Computed values

Ta13Nb3 [Amm2, orthorhombic], neutral Ta monovacancy (site 3 of 7), 32-atom cell | r²SCAN | avg. 1NN radial relaxation around the defect (+ outward, − inward): -0.165 Å | largest displacement of a host atom: 0.178 Å
Ti3CrCN3 [R3m, rhombohedral], neutral N-on-C antisite defect, 32-atom cell | GGA-PBEsol | avg. 1NN radial relaxation around the defect (+ outward, − inward): 0.001 Å | largest displacement of a host atom: 0.017 Å
SnSi5C2Ge4 [P3m1, trigonal], neutral Ge monovacancy (site 3 of 4), 36-atom cell | r²SCAN | avg. 1NN radial relaxation around the defect (+ outward, − inward): -0.525 Å | largest displacement of a host atom: 0.536 Å
CoTi2Si2 [P4/mbm, tetragonal], neutral Co-on-Si antisite defect, 30-atom cell | r²SCAN | avg. 1NN radial relaxation around the defect (+ outward, − inward): -0.030 Å | largest displacement of a host atom: 0.124 Å